{"formula": "single palladium adatom at an A-type step, with its square microfacet, on Al(111)", "xc": "transition-state theory on r2SCAN+rVV10", "remark": "this method missed its lab check on barriers; the adatom is metastable, as it's lower once it enters or rearranges the surface; only a scale, as the barrier is under 3 kT", "terrace hopping rate per path at 25 °C [s⁻¹]": 1.6e+11, "terrace hopping rate per path at 100 °C [s⁻¹]": 2.8e+11, "terrace hopping rate per path at 250 °C [s⁻¹]": 5.3e+11, "terrace hopping rate per path at 400 °C [s⁻¹]": 7.5e+11}
{"formula": "a single Fe adatom at a B step (with a triangular microfacet) of Au(111)", "xc": "transition-state theory on PBEsol with r2SCAN+rVV10's prefactor", "remark": "the same calculation in r2SCAN+rVV10 missed its lab check on barriers; only a scale, as the barrier is under 3 kT", "terrace hopping rate per path at 100 °C [s⁻¹]": 2.4e+11, "terrace hopping rate per path at 250 °C [s⁻¹]": 4.9e+11, "terrace hopping rate per path at 400 °C [s⁻¹]": 7.2e+11}
{"formula": "a single Pt adatom at an A step (with a square microfacet) of Ti(0001)", "xc": "transition-state theory on r2SCAN+rVV10 with PBEsol's prefactor", "remark": "this method missed its lab check on barriers; the search for paths was incomplete", "terrace hopping rate per path at 25 °C [s⁻¹]": 9.7e+08, "terrace hopping rate per path at 100 °C [s⁻¹]": 4.5e+09, "terrace hopping rate per path at 250 °C [s⁻¹]": 2.6e+10, "terrace hopping rate per path at 400 °C [s⁻¹]": 6.9e+10}
{"formula": "adsorbed Cr monomer at a type-B step (triangular microfacet) on Pt(111)", "xc": "transition-state theory on PBEsol", "remark": "the same calculation in r2SCAN+rVV10 missed its lab check on barriers", "terrace hopping rate per path at 25 °C [s⁻¹]": 3.1e+09, "terrace hopping rate per path at 100 °C [s⁻¹]": 1.2e+10, "terrace hopping rate per path at 250 °C [s⁻¹]": 5.7e+10, "terrace hopping rate per path at 400 °C [s⁻¹]": 1.4e+11}
{"formula": "adsorbed Rh monomer at a type-B step (triangular microfacet) on Hf(0001)", "xc": "transition-state theory on PBEsol", "remark": "the same calculation in r2SCAN+rVV10 missed its lab check on barriers", "terrace hopping rate per path at 25 °C [s⁻¹]": 1e+07, "terrace hopping rate per path at 100 °C [s⁻¹]": 1.3e+08, "terrace hopping rate per path at 250 °C [s⁻¹]": 2.3e+09, "terrace hopping rate per path at 400 °C [s⁻¹]": 1.1e+10}
{"formula": "a single Mn adatom at a B step (with a triangular microfacet) of Ag(111)", "xc": "transition-state theory on r2SCAN+rVV10", "remark": "this method missed its lab check on barriers; only a scale, as the barrier is under 3 kT", "terrace hopping rate per path at 25 °C [s⁻¹]": 3.1e+11, "terrace hopping rate per path at 100 °C [s⁻¹]": 4.3e+11, "terrace hopping rate per path at 250 °C [s⁻¹]": 6.3e+11, "terrace hopping rate per path at 400 °C [s⁻¹]": 7.8e+11}
{"formula": "single chromium adatom at an A-type step, with its square microfacet, on Ru(0001)", "xc": "transition-state theory on r2SCAN+rVV10 with PBEsol's prefactor", "remark": "this method missed its lab check on barriers; functionals disagree on its spin; the slab's magnetism may be an artefact", "terrace hopping rate per path at 25 °C [s⁻¹]": 1.4e+10, "terrace hopping rate per path at 100 °C [s⁻¹]": 5.1e+10, "terrace hopping rate per path at 250 °C [s⁻¹]": 2.3e+11}
{"formula": "single zinc adatom at an A-type step, with its square microfacet, on Pd(111)", "xc": "transition-state theory on PBEsol", "remark": "the same calculation in r2SCAN+rVV10 missed its lab check on barriers", "terrace hopping rate per path at 25 °C [s⁻¹]": 1.5e+10, "terrace hopping rate per path at 100 °C [s⁻¹]": 4.1e+10}
{"formula": "adsorbed Al monomer at a type-B step (triangular microfacet) on Rh(111)", "xc": "transition-state theory on r2SCAN+rVV10 with PBEsol's prefactor", "remark": "this method missed its lab check on barriers; the slab's magnetism may be an artefact", "terrace hopping rate per path at 25 °C [s⁻¹]": 1.1e+09, "terrace hopping rate per path at 100 °C [s⁻¹]": 5.9e+09, "terrace hopping rate per path at 250 °C [s⁻¹]": 3.8e+10, "terrace hopping rate per path at 400 °C [s⁻¹]": 1.1e+11}